Computed values

(001) MgO/BeO superlattice in the rock-salt structure, 2/1 cation-layer stacking, stress-free by LDA (remark: not checked against measurements; the rock-salt cell is probably only metastable; functionals give different forms of the rock-salt cell) -> E − [0.667 E(rs-MgO) + 0.333 E(wz-BeO)] 391.1 meV per formula unit